When a 2D slab of ZrSeTe (bilayer, 180° twist, Se on top of Zr) is calculated with r2SCAN (remark: doubtful), the work function φ is 4.95 eV.
We ran PBEsol on molybdenum diboride (MoB2) (P63/mmc) and found that its density is 7.201 g cm⁻³, its average nearest-neighbor distance is 1.932 Å, its lattice constant a is 3.004 Å, its c is 13.87 Å and its average distance from Mo to its 10 nearest neighbors is 2.330 Å. Experimentally, MoB2 (phase not stated) has a density of 7.8 g/cm³.
We ran r2SCAN+D3(BJ) on a 2D slab of ordered In0.5Ga0.5S (bilayer, 180° twist, S on top of In) and found that its interlayer binding energy of the bilayer is 0.257 J/m^2.
When Ni2Pt2Co2FeMn (P4/mmm) (superlattice period 2 + 2) is calculated with PET-OMat-S (machine-learned potential), the single-crystal elastic constant C44 is 125.1 GPa, the Poisson's ratio (Voigt–Reuss–Hill average) is 0.290, the longitudinal sound velocity vl (polycrystalline) is 4.903 km/s, the vt (polycrystal) is 2.666 km/s and the Debye temperature from elastic constants is 381.7 K.
When NiCoGeSi (Pm) (superlattice period 1 + 1) is calculated with PET-OMat-S (machine-learned potential), the bulk modulus K is 160 GPa.
When ordered Sn0.25Ge0.75 (Pmn21) is calculated with SevenNet-l3i5 (machine-learned potential), the volume per atom is 26.7 A^3/atom.
We ran rev-vdW-DF2 on PtSnSe2S2 (Cm) (superlattice period 1 + 1) and found that its density is 6.598 g cm⁻³, its average nearest-neighbor distance is 2.491 Å, its lattice constant a is 12.89 Å, its lattice parameter b is 3.720 Å, its c is 6.430 Å and its conventional unit cell angle β is 119.0 degrees.
We ran PBE+D3(BJ) on a 2D slab of niobium(IV) sulfide (NbS2) and found that its work function φ is 6.06 eV.
We ran r2SCAN on face-centered cubic platinum (remark: doubtful) and found that its DOS within ~0.4 eV of EF is 1.466 states/eV per atom.
We ran rev-vdW-DF2 on a sheet of WSe2 and found that its ionization energy is 5.32 eV.
When Cd3ZnS2Te2 (Pm) is calculated with PBE, the density is 5.115 g cm⁻³, the average nearest-neighbor distance is 2.579 Å, the lattice constant a is 7.200 Å, the lattice parameter b is 4.327 Å, the c is 7.522 Å and the conventional unit cell angle β is 90.05 degrees.
We ran PBE+D3(BJ) on a sheet of Bi2Te3 (two layers, parallel, Te over a deeper Te) and found that its interlayer binding energy of the bilayer is 0.448 J/m^2.
We ran r2SCAN on ZrHfLaCsO6 (Cm) (superlattice period 1 + 1) and found that its mh* (harmonic average over directions) is 1.434 m₀.
When a sheet of SnS2 is calculated with rVV10, the calculated Eg is 1.51 eV.
We ran PBE+D3(BJ) on a sheet of WSSe and found that its formation energy from the elements is -0.63 eV atom⁻¹.
We ran PBEsol on NbWAl10 intermetallic (P321) (superlattice period 2 + 2) and found that its volume per atom is 15.6 A^3/atom.